DFT-LDA predicts that LiKTe (space group P4/nmm, tetragonal) (+1.5% biaxial strain in the (001) plane) has an average electron effective mass of 0.24 m₀. DFT (r2SCAN) predicts that WSnO5 (space group Pm, monoclinic) (+0.75% biaxial strain in the (010) plane) (remark: doubtful) has an average electron effective mass of 0.64 m₀. DFT (PBEsol) predicts that Pb3SSeTe (space group P3m1, trigonal) has an average electron effective mass of 0.12 m₀. DFT (PBEsol) predicts that ScGaAl6N8 (space group C2/m) (-1.5% biaxial strain in the (100) plane) has an average electron effective mass of 0.61 m₀. DFT (PBEsol) predicts that ordered Hg0.5Zn0.5S (space group P6_3mc, hexagonal) (+6.75% shear strain between [1-100] and [0001]) has an average electron effective mass of 0.06 m₀. DFT (PBEsol) predicts that LaLuSi2O7 (space group C2) (+6.75% shear strain between [100] and [010]) has an average electron effective mass of 0.51 m₀. DFT (PBE) predicts that W2SrBaO8 (space group I-4, tetragonal) (remark: doubtful) has an average electron effective mass of 2.10 m₀. DFT (PBE) predicts that pyrochlore La2Ti2O7 (space group Fd-3m) has an average electron effective mass of 0.93 m₀. DFT (PBEsol) predicts that a two-dimensional (2D) nanosheet of ordered ReSe1.5S0.5 (-0.75% biaxial strain in its plane) (remark: doubtful) has an average electron effective mass of 1.41 m₀. optB86b-vdW gives ordered Sn0.1Si0.4Ge0.5 (space group I-4, tetragonal) (-0.5% uniaxial strain along [001]) (remark: doubtful) an average electron effective mass of 0.27 m₀. DFT (PBEsol) predicts that GaAlCu2O4 (space group P-31m, trigonal) has an average electron effective mass of 0.57 m₀. PBE+D3(BJ) predicts that ordered MoS1.5Te0.5 (space group Imm2, orthorhombic) (+2.25% biaxial strain in the (010) plane, other dimensions held) (remark: doubtful: the gap is so narrow that the bands may be inverted) has an average electron effective mass of 0.58 m₀. DFT (PBEsol) gives 2H-silicon carbide (+2.4% biaxial strain in the (10-10) plane) an average electron effective mass of 0.36 m₀. As measured, unstrained SiC (alpha, wurtzite, P63mc) has an electron mass of 0.6 m_e (300 K). r²SCAN+D3(BJ) predicts that MoWS2Se2 (space group Cm, monoclinic) (-0.75% biaxial strain in the (100) plane) (remark: doubtful) has an average electron effective mass of 0.61 m₀. LDA+U predicts that hafnium germanate (space group Pmn2_1, orthorhombic) has an average electron effective mass of 0.36 m₀. DFT (PBE) gives ReTlS4 (space group I4_1/amd, tetragonal) (at 1 GPa) an average electron effective mass of 0.67 m₀.